Q: What does DFT (r2SCAN) give for substitutional Zr on the Hf site in orthorhombic BaPbHf2O6 (#38) (site fraction 1/6)?
A: The a is 8.321 Å, the b lattice parameter is 5.881 Å, the unit cell dimension c is 5.936 Å, the average distance from the dopant site to its 6 nearest neighbors is 2.104 Å and the ΔV/V (per-atom volumes) is 0.442 %.